Calculated properties

bare GaN(10-10), surface N atom (bonded to 3 Ga, and to Ge of the adsorbate; level with the adsorbate-free surface's top heavy atom) beside reacted GeH4 (split into GeH3 (on N) and H (on Ga)), coverage 1.01 per nm² / r2SCAN+rVV10 (remark: other products may be lower) / min. N-Ga bond distance: 1.96 Å / max. N-Ga bond distance: 2.01 Å / d(N–Ge_ads): 1.86 Å